{"formula": "Si3 Ti5", "sg": "P6₃/mcm", "case": "Ti randomly substituted for Si, mean over directions with stationary atoms, defect-to-lattice-site ratio 6.2:100, or 17% of the silicon positions", "xc": "PBEsol + Kubo-Greenwood", "remark": "not checked against measurements; may be somewhat high, as the method gives the perfect crystal a resistivity too; the host has few or slow carriers, so it may be off severalfold", "residual resistivity ρ_0 [μΩ-cm]": 169, "residual resistivity per unit defect concentration [μΩ cm per % of sites]": 27}
{"formula": "Ni1 Si1", "sg": "Pnma", "case": "chemical (antisite) disorder, direction-averaged, atomic motion neglected, long-range order 0.90, ordered limit 1, random limit 0", "xc": "LDA + Kubo-Greenwood on PBEsol geometries", "remark": "not checked against measurements", "residual resistivity ρ_0 [μΩ-cm]": 58.6}
{"formula": "Al2 Cu1", "sg": "I4/mcm", "case": "carbon atoms inserted at random interstitial positions, concentration of 6.2 per 100 host sites, no thermal vibrations, isotropic average", "xc": "r²SCAN + Kubo-Greenwood on PBEsol geometries", "remark": "not checked against measurements", "residual resistivity ρ_0 [μΩ-cm]": 58.3, "residual resistivity per unit defect concentration [μΩ cm per % of sites]": 9.4}
{"formula": "Ni1 Si2", "sg": "Fm-3m", "case": "Si randomly substituted for Ni, mean over directions with stationary atoms, defect-to-lattice-site ratio 12.1:100, or 36% of the nickel positions", "xc": "PBEsol + Kubo-Greenwood", "remark": "not checked against measurements; the lattice partly rebuilt itself on relaxing; a cell changed shape, which a film might not allow", "residual resistivity ρ_0 [μΩ-cm]": 109, "residual resistivity per unit defect concentration [μΩ cm per % of sites]": 9.0}
{"formula": "W", "sg": "Im-3m", "case": "boron atoms inserted at random interstitial positions, concentration of 6.0 per 100 host sites, no thermal vibrations, isotropic average", "xc": "LDA + Kubo-Greenwood on PBEsol geometries", "remark": "not checked against measurements; spin-orbit coupling, which is left out, would probably raise it", "residual resistivity ρ_0 [μΩ-cm]": 35.3, "residual resistivity per unit defect concentration [μΩ cm per % of sites]": 5.9}
{"formula": "Al1 Rh1", "sg": "Pm-3m", "case": "Ru randomly substituted for Rh, mean over directions with stationary atoms, defect-to-lattice-site ratio 11.8:100, or 24% of the rhodium positions", "xc": "LDA + Kubo-Greenwood on PBEsol geometries", "remark": "not checked against measurements; over 15% unsure, as the sampled cells differ; the extrapolation to zero broadening is over 20% unsure", "residual resistivity ρ_0 [μΩ-cm]": 8.9, "residual resistivity per unit defect concentration [μΩ cm per % of sites]": 0.75}
{"formula": "Co", "sg": "P63/mmc", "case": "randomly placed interstitial O atoms, 6.2 per 100 lattice sites, begun with parallel moments, atoms at rest, averaged over directions, two spin channels in parallel", "xc": "r²SCAN + Kubo-Greenwood on PBEsol geometries", "remark": "not checked against measurements; spin mixing could raise it; this functional tends to overestimate metals' moments", "residual resistivity ρ_0 [μΩ-cm]": 54.9, "residual resistivity per unit defect concentration [μΩ cm per % of sites]": 8.8}
{"formula": "Ta2N", "sg": "P-3m1", "case": "randomly placed B atoms on N sites, 12.1 per 100 lattice sites, or 36% of the N sites, atoms at rest, averaged over directions", "xc": "PBEsol + Kubo-Greenwood", "remark": "not checked against measurements", "residual resistivity ρ_0 [μΩ-cm]": 29.7, "residual resistivity per unit defect concentration [μΩ cm per % of sites]": 2.5}
{"formula": "Al3 Ti1", "sg": "I4/mmm", "case": "randomly distributed Ti vacancies, tetragonal D022, Ti-site defect fraction 48%, equivalent to 12.0 in every 100 lattice sites, static atoms, orientationally averaged", "xc": "PBEsol + Kubo-Greenwood", "remark": "not checked against measurements; many defects may have changed form on relaxing; a cell changed shape, which a film might not allow", "residual resistivity ρ_0 [μΩ-cm]": 120, "residual resistivity per unit defect concentration [μΩ cm per % of sites]": 10}
{"formula": "Si2 V1", "sg": "P6₂22", "case": "chemical (antisite) disorder, direction-averaged, atomic motion neglected, long-range order 0.90, ordered limit 1, random limit 0", "xc": "PBEsol + Kubo-Greenwood", "remark": "not checked against measurements; the host has few or slow carriers, so it may be off severalfold", "residual resistivity ρ_0 [μΩ-cm]": 148}
{"formula": "Al1 Ti3", "sg": "P6₃/mmc", "case": "Al randomly substituted for Ti, mean over directions with stationary atoms, defect-to-lattice-site ratio 6.2:100, or 8% of the titanium positions", "xc": "LDA + Kubo-Greenwood on PBEsol geometries", "remark": "not checked against measurements; unreliable and perhaps mostly an artifact, as the method gives even the perfect crystal a sizable resistivity; the host has few or slow carriers, so it may be off severalfold", "residual resistivity ρ_0 [μΩ-cm]": 184, "residual resistivity per unit defect concentration [μΩ cm per % of sites]": 29}
{"formula": "Ru", "sg": "P6₃/mmc", "case": "boron atoms inserted at random interstitial positions, concentration of 12.0 per 100 host sites, no thermal vibrations, isotropic average", "xc": "PBEsol + Kubo-Greenwood", "remark": "not checked against measurements", "residual resistivity ρ_0 [μΩ-cm]": 39.0, "residual resistivity per unit defect concentration [μΩ cm per % of sites]": 3.3}